molybdenum silicide (Mo3Si) (Pm-3n), Cu(Si) / optB86b-vdW on r2SCAN geometries (remark: not checked against measurements) / heat of solution of copper (references: bulk Cu and bulk Si) 1.40 eV